Calculated properties

compound & space group & system & method & result \\
\hline
CoCu$_{8}$ intermetallic & I4/mmm & (110) facet, 10.6 Å film & GGA-PBEsol & near-Fermi-level density of states (DOS, window half-width ≈ 0.2 eV) 0.751 states/eV per atom; spin polarization ratio near the Fermi energy -51.69 %; highest spin moment of any atom 1.197 μB \\
Sr2CaAg3 & P-3m1 & (10-10) surface, 13.9 Å film & GGA-PBEsol & workfunction 2.79 eV \\
UPdSn intermetallic & P6$_{3}$/mmc & (10$\bar{1}$0) facet, 4.3 Å film & GGA-PBEsol & total magnetic moment per atom 1.00 μB/atom \\
(010) ordered Si$_{0.5}$Ge$_{0.25}$Sn$_{0.25}$ surface & Fmm2 & 14.5 Å film, hydrogen-capped & optB86b-vdW & E$_{vac}$ − E$_{CBM}$ 4.01 eV \\